orthorhombic Ca<sub>2</sub>NpS<sub>4</sub> (#55) by r2SCAN shifted to the HSE06 gap -> refractive index at 589 nm for light polarized along a 2.34, refractive index for 589 nm light polarised parallel to the b-axis 2.41, refractive index at 589 nm for light polarized along c 2.45
orthorhombic gallium ferrite (#33) by r2SCAN+U shifted to the HSE06 gap -> refractive index at 589 nm for light polarized along a 2.19, refractive index for 589 nm light polarised parallel to the b-axis 2.14, refractive index at 589 nm for light polarized along c 2.13
monoclinic CrH<sub>2</sub>Cl<sub>6</sub> (#15) by r2SCAN+U+rVV10 shifted to the HSE06 gap -> index of refraction at 589 nm along a principal axis tilted 13° from a 0.73, refractive index for 589 nm light polarised parallel to the b-axis 2.08, refractive index (589 nm, 20° from c) 2.10
rhombohedral BaCa<sub>6</sub>O(AsO<sub>4</sub>)<sub>4</sub> (#166) by r2SCAN shifted to the HSE06 gap -> ordinary-ray index of refraction at a wavelength of 589 nm 1.78, refractive index at 589 nm for light polarized along c 1.76